compound, symmetry, system, theory, remark, result
Co3Fe2Mn, P4/mmm, "+2.4% biaxial strain in the (110) plane, other dimensions held", MEAM (force field), without LO-TO splitting, highest Γ-point phonon frequency 266 1/cm
CuGe2La2Pt, P-6m2, -, PET-OMat-S (machine-learned potential), without LO-TO splitting, highest Γ-point phonon frequency 206 1/cm
TiTaSi4, F222, -, PBEsol, -, computed E_gap 0.0 eV
CoGaSn, F-43m, -, PBEsol, without LO-TO splitting, highest Γ-point phonon frequency 210 1/cm
ClNa2O6Sc, R-3, -, r2SCAN, doubtful, hole conductivity effective mass (directional harmonic mean) 2.814 m₀
BeMnO4Zn2, I-42m, -1.6% uniaxial strain along [110], MS1, -, magnetization M 0.6 μB per atom
TlHSe, P-1, -, HSE06+D3, -, V/N 26 Å3/atom
IrMgTaZn, F-43m, -, PBEsol, -, "longitudinal sound velocity vl (polycrystalline) 4.571 km s⁻¹; speed of sound (shear waves, polycrystal) 2.237 km s⁻¹; Debye temperature from elastic constants 301.0 K"
AgInSn2, P4/mmm, -, r2SCAN, -, computed E_gap 0.0 eV
InN5Sc3Y, R3m, -, PBEsol, -, hole conductivity effective mass (directional harmonic mean) 0.399 m₀; isotropic shear modulus μ (Hill approximation) 128.0 GPa; aggregate Young's modulus Y (VRH) 315.2 GPa; elastic stiffness coefficient c11 383.5 GPa; elastic stiffness coefficient c12 108.1 GPa
Cu2SiO4, I-42d, -0.8% biaxial strain in the (001) plane, r2SCAN, doubtful: two programs disagree under PBEsol, c 6.445 angstrom; strain along the (001) plane normal 1.386 %
Au2Ge2Sr, I4/mmm, -, HSE06, -, computed E_gap 0.0 eV
InNOZn, Pmc2_1, -, LDA, -, V/N 13 Å3/atom
B2NRh2Sr, I4/mmm, at 5 GPa, PBEsol, -, electronic density of states near the Fermi level (within about 0.2 eV) 0.254 states/eV per atom
ClLaS, Pnma, -, PBEsol, -, highest phonon frequency at q = 0 for the cell used in the calculation 268.6 1/cm
F5KZr, Immm, -, PBEsol, -, lowest zone-center optical phonon frequency (negative if imaginary) 31.18 1/cm; mean high-frequency relative permittivity 1.940; polarization-averaged long-wavelength refractive index 1.393